Calculated properties

r2SCAN+D3(BJ)-ATM run on ordered Sr0.5Ca0.5O (space group P4/mmm), (110) slab, 7.4 Å slab finished: γ_surf = 0.76 J m⁻²